{"formula": "cubic HgTe", "sg": "F-43m, cubic", "xc": "PET-OMAD-S+D3(BJ) (machine-learned potential)", "energy of formation [eV per atom]": -0.04, "experiment": "formation enthalpy = -7.6 kcal/mol (298 K)"}
{"formula": "Ta3HfB8", "sg": "P6/mmm, hexagonal", "xc": "PET-OMAD-S (machine-learned potential)", "elastic constant C44 [GPa]": 230.4, "highest zone-centre vibration of the computed cell [cm⁻¹]": 788.6, "energy of mixing from HfB2 and TaB2 in the P6/mmm structure [meV/atom]": -12.20, "Poisson's ratio (Hill average)": 0.206, "longitudinal speed of sound in a polycrystal [km/s]": 6.520, "transverse speed of sound in a polycrystal [km/s]": 3.967}
{"formula": "bcc Ag", "xc": "MS2", "mean Fermi velocity [10⁵ m/s]": 13.79}
{"formula": "TiCuAg", "sg": "P3m1, trigonal", "xc": "DFT-PBEsol", "resistivity times mean free path, ρλ (mean over directions) [10⁻¹⁶ Ω m²]": 9.249, "resistivity times mean free path, ρλ (in the basal plane) [10⁻¹⁶ Ω m²]": 8.202, "resistivity times mean free path, ρλ (along c) [10⁻¹⁶ Ω m²]": 12.42, "Poisson's ratio (Hill average)": 0.391, "longitudinal speed of sound in a polycrystal [km/s]": 4.519, "transverse speed of sound in a polycrystal [km/s]": 1.913}